{"compound": "monoclinic AlNbO4", "space_group": "C2/m", "method": "r2SCAN+rVV10", "net moment [μB per atom]": 0.00}
{"compound": "Tl₃FeF₆", "space_group": "P2₁/c, #14", "method": "r2SCAN+U", "net moment [μB per atom]": 0.00}
{"compound": "LaYPd₆", "space_group": "Fm3̄m, #225", "method": "r2SCAN meta-GGA", "net moment [μB per atom]": 0.00}
{"compound": "Li₃Ni₂Ga₃O₈", "space_group": "R3̄m, #166", "method": "r2SCAN meta-GGA", "net moment [μB per atom]": 0.00}
{"compound": "ordered KI₀.₅Br₁.₅", "space_group": "R3̄m, #166", "method": "r2SCAN meta-GGA", "net moment [μB per atom]": 0.00}
{"compound": "Gd₂PdN₂", "space_group": "I4/mmm, #139", "method": "DFT (PBE)", "net moment [μB per atom]": 0.00}
{"compound": "L12 Mn₃Ge", "space_group": "Pm3̄m, #221", "method": "r2SCAN meta-GGA", "net moment [μB per atom]": 0.00, "observed": "Mn3Ge (D0_22, I4/mmm): saturation moment per atom = 0.23 μB (298 K, composition Mn3.4Ge)"}
{"compound": "Co₂(TeO₃)Cl₂", "space_group": "P2₁/m, #11", "method": "r2SCAN+U+rVV10", "net moment [μB per atom]": 0.00}
{"compound": "LiMn2Cr3O8", "space_group": "R3m", "method": "r2SCAN+U", "net moment [μB per atom]": 0.50}
{"compound": "Ba2CaUO6", "space_group": "Fm-3m", "method": "r2SCAN meta-GGA", "net moment [μB per atom]": 0.00}
{"compound": "KErTe₂", "space_group": "R3̄m, #166", "method": "optB86b-vdW", "remark": "4f moments left out", "net moment [μB per atom]": 0.00}
{"compound": "BaAuIn2", "space_group": "Cmcm", "method": "DFT (PBE)", "net moment [μB per atom]": 0.00}